Computed values

Compound, Space group, System, Theory, Remark, Result
BaLaAgS3, #12, "point defect Ba_La^{×}, cell size N_atoms = 36", HSE, -, theoretical gap between filled and empty levels 0.000 eV
antifluorite Mg2Ge, #225, "point defect Au_Mg, 1 in every 16 substituted", BLYP+D3, -, theoretical gap between filled and empty levels 0.000 eV
stannite-type Cu2CdSnTe4, -, "point defect Na_Cd, 1 in every 4 substituted", SG4, -, theoretical gap between filled and empty levels 0.000 eV
Ba2LaTaO6, #12, "point defect Mo_Ta, 1 in every 4 substituted", DD-RSH-CAM, -, theoretical gap between filled and empty levels 3.414 eV; net spin moment of the cell 1 μB; largest spin moment on one atom 0.860 μB
double perovskite Sr2CoTeO6, -, "point defect Fe_Co, 1 in every 4 substituted", HISS, -, theoretical gap between filled and empty levels 2.802 eV; net spin moment of the cell 13 μB; largest spin moment on one atom 3.585 μB
Ag2HgSnTe4, #121, "point defect Te_Ag^{×}, cell size N_atoms = 32", HSE, -, theoretical gap between filled and empty levels 0.000 eV
HfTi3C2Se2, #156, "point defect B_C (next to 3 Hf and 3 Ti), 1 in every 8 substituted", HSE, -, theoretical gap between filled and empty levels 0.000 eV
MnSn4Te5, #79, -, HSE, not the ground state, theoretical gap between filled and empty levels 0.094 eV; largest spin moment on one atom 4.620 μB